{"compound": "W8YBa7O32", "space_group": "C2", "method": "B3LYP", "remark": "the magnetic order is undecided", "max. atomic moment [μ_B]": 0.29, "saturation magnetization [T]": 0.01}
{"compound": "GaCuPd3", "space_group": "Cmcm", "system": "(1 0 0) slab", "method": "DFT (r2SCAN)", "WF [eV]": 4.75}
{"compound": "CdHg2Mg2Se5", "space_group": "I-4m2", "system": "(1 0 0) slab", "method": "r2SCAN+rVV10", "specific surface energy [J/m2]": 0.46}
{"compound": "TiCa3O5", "space_group": "I4/mcm", "method": "hybrid DFT (HSE06)", "computed smallest valence-to-conduction band separation at the same k-point [eV]": 4.45}
{"compound": "InCuHo", "space_group": "P-62m", "method": "DFT (r2SCAN)", "shear modulus μ [GPa]": 46, "Young's modulus E [GPa]": 116}
{"compound": "TbSb3S6", "space_group": "P21/m", "method": "r2SCAN+rVV10", "remark": "4f levels left out", "computed energy gap [eV]": 1.06}
{"compound": "CrSrF4", "space_group": "I4/mcm", "method": "a search for hops corrected in HSE06 (with a learned potential, which alone relaxed some or all structures)", "remark": "here with no correction for the supercell's size", "V_F hopping barrier E_mig for the easiest percolating pathway at the HSE06 level [eV]": 0.243}
{"compound": "kyawthuite (BiSbO4)", "space_group": "C2/c", "method": "hybrid DFT (HSE06)", "ΔH_f [eV per atom]": -1.34}